Sc2PSbO8 (Cmmm) | GGA-PBEsol | E_form -2.50 eV atom⁻¹